Calculated properties

Within hybrid DFT (HSE06), a sheet of PbO is found to have a CBM depth below vacuum of 1.77 eV.

A sheet of SnBi2Te4 was studied in HSE06@PBE, where its CBM depth below vacuum equals 4.08 eV.

Within HSE06@PBE, a freestanding sheet of AgBiCl$_4$ is found to have a CBM depth below vacuum of 4.23 eV.

Within PBEsol+SOC, a freestanding sheet of MoSTe (remark: doubtful) is found to have a CBM depth below vacuum of 4.81 eV.

Within PW91, a freestanding sheet of Ga$_2$SeS (uniaxially strained by +1% along a shortest lattice vector) (remark: doubtful) is found to have a CBM depth below vacuum of 4.04 eV.

A sheet of HfTiS4 was studied in DFT (r2SCAN), where its CBM depth below vacuum equals 5.68 eV.

Within DFT (r2SCAN), a freestanding sheet of TiZr$_2$S$_6$ (uniaxially strained in-plane by +2.4%, normal to a shortest lattice vector) is found to have a CBM depth below vacuum of 5.60 eV.

A sheet of MoO3 (-1% biaxial strain in its plane) was studied in DFT (LDA), where its CBM depth below vacuum equals 7.07 eV.

A freestanding sheet of Mo$_3$SSe$_3$Te$_2$ (isotropic in-plane strain of +0.5%) was studied in DFT-PBEsol (remark: doubtful), where its CBM depth below vacuum equals 3.92 eV.

Within DFT-PBE, a freestanding sheet of In$_2$Ga$_2$SSe$_3$ (isotropic in-plane strain of +0.75%) (remark: doubtful) is found to have a CBM depth below vacuum of 4.24 eV.

Within DFT (r2SCAN), a freestanding sheet of HfSn$_3$S$_8$ (isotropic in-plane strain of +1%) is found to have a CBM depth below vacuum of 5.84 eV.

Within HSE06@PBE, a freestanding sheet of HfZrS$_2$Se$_2$ (isotropic in-plane strain of +2%) (remark: doubtful) is found to have a CBM depth below vacuum of 4.67 eV.